Simulation summary

Compound; Space group; System; Theory; Remark; Result
Y₂MgCa; P4/mmm; -; MACE-MPA-0 (machine-learned potential); without LO-TO splitting; highest-frequency Γ mode without LO–TO splitting 219 cm^-1
AlGeTe₃; -; bismuth dopant on a germanium site in a sheet, 1 out of 4; DFT (LDA); -; WF 5.31 eV
HgEuGeSe₄; Ama2; gallium dopant on a germanium site, 1 out of 4; DFT-r2SCAN; -; "total spin magnetic moment of the cell 27 Bohr magnetons; maximum local spin moment 6.757 Bohr magnetons"
Ag₆Au₈Pt; R3̄; (0001) surface plane, t_film = 11.6 Å; EAM (force field); -; surface energy σ 1.08 J/m^2
GaIn₆YN₈; P4̄2m; mercury dopant on an indium site (site 3 of 3), 1 out of 12; PET-OMat-S (machine-learned potential); -; ΔE_sub 2.83 eV
LiZrPtGa; F-43m; neutral Ga-on-Zr antisite, 32-atom cell, from the pure elements; SCAN; doubtful: it includes the strain energy of another functional's geometry; ΔEf 2.32 eV
TiIrAl2; I-4m2; (100) surface, 5.8 Å film; DFT-r2SCAN; -; "⟨dNN⟩ 2.622 Å; distance between the top and bottom atomic planes of the slab 4.111 Å; minimum atomic pair distance r_min 2.532 Å"
Al₂CuHf; P4/mmm; -; rMS-RPBEl; -; electronic DOS in a window of about ±0.4 eV centered on the Fermi energy 0.369 states/eV per atom
MoWTi₂S₈; Imm2; neutral hydrogen interstitial defect, pure-element reservoirs, 24-atom supercell; PET-OMAD-S (machine-learned potential); doubtful: it includes the strain energy of another functional's geometry; ΔEf -0.12 eV
Y3TaO7; C2221; -; DFT-PBEsol; -; "modulus of rigidity (Hill average) 84.28 GPa; Young's modulus (Voigt–Reuss–Hill average) 212.1 GPa; ν (Hill average) 0.258; polycrystalline longitudinal elastic wave velocity vl 6.334 km s⁻¹; transverse sound velocity vt of the polycrystalline aggregate 3.615 km s⁻¹; ΘD (elastic) 507.4 K"
AsP; -; sheet; DFT-PBEsol; -; ionization energy 5.67 eV
BiHgCsF₆; P312; (112̄0) surface plane, t_film = 12.5 Å; r²SCAN+D4; -; theoretical band-gap energy 4.00 eV
CrCoP₂; P2₁/m; -; DFT-HSE06; -; "electronic DOS in a window of about ±0.4 eV centered on the Fermi energy 0.360 states/eV per atom; modulus of rigidity (Hill average) 135.6 GPa; Young's modulus (Voigt–Reuss–Hill average) 338.2 GPa; ν (Hill average) 0.247"
C14 Laves phase Cd₂Yb; -; (101̄0) surface plane, t_film = 10.2 Å; DFT-r2SCAN; -; "⟨dNN⟩ 3.059 Å; distance between the top and bottom atomic planes of the slab 9.050 Å; minimum atomic pair distance r_min 2.886 Å"
VNi3; -; (10-10) film, about 8 Å thick, with Co for the outermost Ni; DFT-r2SCAN; doubtful; "electronic DOS in a window of about ±0.2 eV centered on the Fermi energy 0.811 states/eV per atom; electron spin polarization in an energy window around EF -32.88 %; maximum local spin moment 1.939 Bohr magnetons"
InNiCoSb; P2₁; -; DFT-r2SCAN; -; minimum atomic pair distance r_min 2.510 Å
Ti₂ZrTe₆; P3̄1m; -; rev-vdW-DF2; -; "single-crystal elastic constant C33 49.04 GPa; single-crystal elastic constant C44 19.14 GPa; ν (Hill average) 0.235"
GaCu₂Y₂; C2/c; (100) surface plane, t_film = 9.1 Å; r²SCAN+rVV10; -; WF 2.86 eV
Pt₂HfO₆; P3̄1m; -; DFT-r2SCAN; -; "cell length a 5.187 Å; unit-cell edge length c 4.394 Å"
TlLiKSb; R3m; (112̄0) surface plane, t_film = 9.4 Å; DFT-r2SCAN; -; surface energy σ 0.37 J/m^2
RuLa₂NaO₆; P2₁/c; lithium dopant on a sodium site, 1 out of 4; optB88-vdW; "not the ground state; doubtful: it includes the strain energy of another functional's geometry"; ΔE_sub -0.60 eV
PtFe₈; I4/mmm; neutral platinum-on-iron antisite defect (next to 13 Fe and 1 Pt), 27-atom simulation cell; AM05; -; "electronic DOS in a window of about ±0.4 eV centered on the Fermi energy 0.780 states/eV per atom; electron spin polarization in an energy window around EF -28.80 %; total spin magnetic moment of the cell 63.45 Bohr magnetons; maximum local spin moment 2.686 Bohr magnetons"
Pd₅Sc₄Ca; -; film, in (110) orientation,, approximately 9 Å thick, indexed in the ordered unit cell, with Sr on the outermost Ca sites; DFT-r2SCAN; -; electronic DOS in a window of about ±0.2 eV centered on the Fermi energy 0.600 states/eV per atom
Ru₂YBP; Cmcm; -; r²SCAN+SOC; -; V/N 15.0 Å³ per atom
SiSn; C2; antimony dopant on a tin site (site 3 of 5), 1 out of 15; DFT-HSE06; doubtful: it includes the strain energy of another functional's geometry; ΔE_sub 0.65 eV
AlCdZnAgS₄; I4̄; -; WC; doubtful: it includes the strain energy of another functional's geometry; ΔH_mix relative to AgZn₂AlS₄ (I4̄2m) and AgCd₂AlS₄ (I4̄2m) -2.112 meV/atom
Au₈Sb; I4/mmm; (100) surface plane, t_film = 8.9 Å; DFT-PBEsol; -; surface energy σ 1.01 J/m^2
Ba2Pt3Ga; Pmm2; Si substituting for Ga, 1 in 4; DFT (LDA); -; electronic DOS in a window of about ±0.4 eV centered on the Fermi energy 0.500 states/eV per atom
W₃TaB₄; Cm; -; DFT-PBEsol; -; "electronic DOS in a window of about ±0.4 eV centered on the Fermi energy 0.365 states/eV per atom; ΔH_mix relative to WB (Cmcm) and TaB (Cmcm) -10.17 meV/atom"
HfPo; Fm3̄m; (001) surface plane, t_film = 5.9 Å; GAM; -; WF 3.60 eV
CaF2-type platinum dialuminide; -; -; HSE12s; -; electronic DOS in a window of about ±0.4 eV centered on the Fermi energy 0.340 states/eV per atom
Zn₃CdSeTe₃; R3m; iodine dopant on a tellurium site (site 3 of 3), 1 out of 12; r²SCAN-L; doubtful: it includes the strain energy of another functional's geometry; ΔE_sub 1.30 eV